{"formula": "SrNi₂P₄", "sg": "No. 70", "case": "r2SCAN-relaxed structure, a < b < c", "xc": "r2SCAN + spin-orbit coupling", "areal ballistic conductance for transport normal to the (111) plane [×10¹⁵ S/m²]": 0.302}
{"formula": "ZrRhSn", "sg": "No. 190", "case": "r2SCAN-relaxed structure", "xc": "HSE06", "areal ballistic conductance for transport normal to the (0001) plane [×10¹⁵ S/m²]": 0.355, "areal ballistic conductance for transport normal to the (101̄0) plane [×10¹⁵ S/m²]": 0.108, "areal ballistic conductance for transport normal to the (112̄0) plane [×10¹⁵ S/m²]": 0.111, "areal ballistic conductance for transport normal to the (101̄1) plane [×10¹⁵ S/m²]": 0.244}
{"formula": "Sr3In4Pb", "sg": "Cmcm", "case": "r2SCAN structure, axes a < b < c", "xc": "LAK", "areal ballistic conductance for transport normal to the (001) plane [×10¹⁵ S/m²]": 0.0667, "areal ballistic conductance for transport normal to the (100) plane [×10¹⁵ S/m²]": 0.130, "areal ballistic conductance for transport normal to the (010) plane [×10¹⁵ S/m²]": 0.0891, "areal ballistic conductance for transport normal to the (110) plane [×10¹⁵ S/m²]": 0.125, "areal ballistic conductance for transport normal to the (101) plane [×10¹⁵ S/m²]": 0.126, "areal ballistic conductance for transport normal to the (011) plane [×10¹⁵ S/m²]": 0.0846}
{"formula": "Y₂Rh₃Ge", "sg": "No. 166", "xc": "TASK", "remark": "not checked against measurements", "areal ballistic conductance for transport normal to the (0001) plane [×10¹⁵ S/m²]": 0.729, "areal ballistic conductance for transport normal to the (101̄0) plane [×10¹⁵ S/m²]": 0.443, "areal ballistic conductance for transport normal to the (112̄0) plane [×10¹⁵ S/m²]": 0.430, "areal ballistic conductance for transport normal to the (101̄1) plane [×10¹⁵ S/m²]": 0.495, "mean ballistic G/A, averaged over all planes [×10¹⁵ S/m²]": 0.548}
{"formula": "1T-CoTe₂", "case": "r2SCAN-relaxed structure", "xc": "PBEsol", "remark": "without dispersion, so weakly bound layers or chains may lie too far apart", "areal ballistic conductance for transport normal to the (0001) plane [×10¹⁵ S/m²]": 0.343, "areal ballistic conductance for transport normal to the (101̄0) plane [×10¹⁵ S/m²]": 0.553, "areal ballistic conductance for transport normal to the (112̄0) plane [×10¹⁵ S/m²]": 0.563, "areal ballistic conductance for transport normal to the (101̄1) plane [×10¹⁵ S/m²]": 0.509}
{"formula": "PdIn", "sg": "No. 221", "xc": "PBEsol", "remark": "not checked against measurements", "areal ballistic conductance for transport normal to the (001) plane [×10¹⁵ S/m²]": 0.854, "areal ballistic conductance for transport normal to the (110) plane [×10¹⁵ S/m²]": 0.837, "areal ballistic conductance for transport normal to the (111) plane [×10¹⁵ S/m²]": 0.864, "mean ballistic G/A, averaged over all planes [×10¹⁵ S/m²]": 0.847}
{"formula": "Zr₅Pt₃", "sg": "No. 193", "case": "r2SCAN-relaxed structure", "xc": "HSE06", "areal ballistic conductance for transport normal to the (0001) plane [×10¹⁵ S/m²]": 0.459, "areal ballistic conductance for transport normal to the (101̄0) plane [×10¹⁵ S/m²]": 0.207, "areal ballistic conductance for transport normal to the (112̄0) plane [×10¹⁵ S/m²]": 0.206, "areal ballistic conductance for transport normal to the (101̄1) plane [×10¹⁵ S/m²]": 0.419}
{"formula": "TlSr2CaCu2O7", "sg": "P4/mmm", "case": "r2SCAN structure", "xc": "HSE06", "areal ballistic conductance for transport normal to the (001) plane [×10¹⁵ S/m²]": 0.0121, "areal ballistic conductance for transport normal to the (100) plane [×10¹⁵ S/m²]": 0.259, "areal ballistic conductance for transport normal to the (110) plane [×10¹⁵ S/m²]": 0.243, "areal ballistic conductance for transport normal to the (101) plane [×10¹⁵ S/m²]": 0.247, "areal ballistic conductance for transport normal to the (111) plane [×10¹⁵ S/m²]": 0.237}